Calculated properties

Calculations on amorphous Ge20Ga12S38Te30 with r²SCAN+rVV10 (remark: a learned potential made the glass) yield a density of 4.176 g/cm³, a Young's modulus of 25.0 GPa, a mean coordination of 2.78, a mean bond length of 2.426 Å and a formation energy of -0.255 eV/atom.